Crystal	Space group	Functional	Remark	ΔE relative to the I222 configuration [meV atom⁻¹]
BaAlInPo4	P4222	DFT-LDA	doubtful: it includes the strain energy of another functional's geometry	2.870